compound  symmetry  case  theory  lowest optical phonon at the zone centre (negative if imaginary) [cm⁻¹]
Cu2CdCl4  P-42m  -  PET-OMAD-S (machine-learned potential)  42.01
RuCoPbO6  P312  at 8 GPa  MACE-MPA-0 (machine-learned potential)  65.02